DFT results

the aqueous cleavage of the Si-O bond of Si(CH3)3-OSi(OH)3 (a cluster model of a silylated oxide or low-k film) by HCl (with 3 extra waters treated explicitly, 1 mol L⁻¹ preassembled etchant, direct pathway involving no adduct) was studied in PBE0-D3(BJ)/SMD//B3LYP-D4 (remark: this method missed its lab check), where its ΔG‡ at 25 °C (maximum rise in G from the reactants or any prior minimum) equals 104.9 kJ/mol and its log10 k (Eyring, per bond, k in s⁻¹, 25 °C, 1 M preassociated etchant) equals -5.6.

the aqueous oxidation of the Si-Si bond of Si(OH)3-SiH2BH3⁻ (a cluster model of boron-doped silicon) by peracetic acid (3 additional explicit water molecules, 1 M etchant, single-step oxidation) was studied in ωB97M-V/C-PCM//B3LYP-D4 (remark: this method missed its lab check), where its ΔG‡ at 25 °C (maximum rise in G from the reactants or any prior minimum) equals 96.6 kJ/mol and its log10(k_Eyring/s⁻¹) per bond at 25 °C with 1 mol/L etchant equals -4.1.

the aqueous oxidation of the Si-C bond of Si(OSiH3)3-CH3 (a cluster model of a low-k organosilicate) by H2SO5 (3 further explicit waters, etchant at 1 mol/L, its parts already together, an alternative to the lowest path found, one-step oxidation) was studied in ωB97M-V/SMD//B3LYP-D4 (remark: this method missed its lab check; probably too high, as this functional overestimates saddles with a long O-O bond), where its ΔG‡ at 25 °C (maximum rise in G from the reactants or any prior minimum) equals 188.9 kJ/mol.

Within PBE0-D3(BJ)/SMD//B3LYP-D4, the aqueous cleavage of the Si-O bond of Si(CH3)2(OH)-OSi(OH)3 (a cluster model of a low-k organosilicate) by HF (3 further explicit waters, etchant at 1 mol/L, associative path) (remark: this method missed its lab check) is found to have a ΔG‡ at 25 °C (maximum rise in G from the reactants or any prior minimum) of 84.6 kJ/mol and a log10(k_Eyring/s⁻¹) per bond at 25 °C with 1 mol/L etchant of -2.0.